First-principles data

| formula | case | theory | energy gap E(S = 2) − E(S = 1) [kJ/mol] | energy gap E(S = 0) − E(S = 1) [kJ/mol] |
|---|---|---|---|---|
| gaseous Fe(tBu-dad)2 | from the crystal with space group Pnma, 4 formula units per primitive cell | r2SCAN on an unrelaxed geometry taken from a crystal | 49 | 170 |